formula  symmetry  case  functional  remark  result
YAl3O6  R-3  -  r²SCAN  -  elastic constant C13 68.34 GPa; elastic constant C33 325.6 GPa; elastic constant C44 75.03 GPa; Poisson's ratio (Hill average) 0.254; longitudinal speed of sound in a polycrystal 8.941 km/s; transverse speed of sound in a polycrystal 5.136 km/s
monoclinic In2GaAlO6  Cm  -0.5% biaxial strain in the (010) plane  r²SCAN  -  electron effective mass 0.26 m_e
Co2Pt5Ni3Si5  R3m  -  PET-OMat-S (machine-learned potential)  -  lowest optical phonon at the zone centre (negative if imaginary) 27.89 cm⁻¹
tetragonal FePd8  I4/mmm  -  GGA-PBEsol  -  density 11.72 g/cm³; mean distance to the nearest neighbour 2.686 Å; lattice constant a 8.186 Å; lattice constant c 3.836 Å; mean distance from the Pd site to its 12 nearest neighbours 2.727 Å
triclinic Ag3BiO4  P1  -  HISS+SOC  doubtful: it includes the strain energy of another functional's geometry  energy relative to the I-42m order 71.43 meV/atom
orthorhombic Al5N3PAs  Imm2  +1% biaxial strain in the (010) plane  PBEsol+D3(BJ)  -  density of states within about 0.2 eV of the Fermi level 0.046 states/eV per atom
orthorhombic La2PtNi  Pmc2_1  -  r²SCAN  -  formation energy -0.78 eV/atom
monoclinic CoNi4Cu3  P2/m  +2% biaxial strain in the (001) plane  PET-OMat-S (machine-learned potential)  -  energy relative to the unstrained cell 9.309 meV/atom; mean in-plane stress, positive in tension 6.395 GPa